First-principles data

| formula | system | method | net Bader charge on the adsorbate [e] | work function change on adsorption [eV] | highest harmonic wavenumber of the adsorbate [cm-1] |
|---|---|---|---|---|---|
| atomic H adsorbed on Ru(0001) precovered with 1.9 cod per nm² | 1.59 nm² cell, cod: 1,5-cyclooctadiene | rev-vdW-DF2 | -0.28 | -0.02 | 1126 |